Within PET-OMat-S (machine-learned potential), Ni2MgSi3 (I4/mmm) (remark: without LO-TO splitting) is found to have an ω_max(Γ) of 446 cm^-1.